r²SCAN with HSE06 band edges gives a tin substitutional on indium in chalcopyrite InGaP2 (space group I-42d, #122) (remark: further charges may be stable) a unpaired electrons (charge +1) of 0.00 and a unpaired electrons (charge 0) of 1.

r2SCAN gives the (10-10) surface plane of trigonal GeSi3O8 (space group P3_221, #154) (top layer half a plane of Si, then 2 O) an empty surface states below conduction bottom of 0.42 eV and a tensile surface stress averaged over directions of 3.9 N/m.

HSE06 predicts that Si on Hf's site next to Ta on Hf's site in HfO2 (space group Pca21) (remark: some electrons of Si_Hf–Ta_Hf(-7) may be the host's own; Si_Hf–Ta_Hf(-7) may not be converged; some electrons of Ta_Hf(-5) may be the host's own; Ta_Hf(-5) may not be converged) has a binding energy (positive if they attract) (Si_Hf(-2) + Ta_Hf(-5) → Si_Hf–Ta_Hf(-7)) of -0.83 eV.

r²SCAN with HSE06 band edges predicts that a titanium-on-calcium antisite defect in monoclinic Ca2Ti3O8 (space group C2/m, #12) (in the growth environment that most promotes this defect) (remark: further charges may be stable) has a formation energy with Fermi level at valence band top (charge +3) of -7.59 eV, a formation energy with Fermi level at valence band top (charge +2) of -6.76 eV and a formation energy with Fermi level at valence band top (charge +1) of -3.15 eV.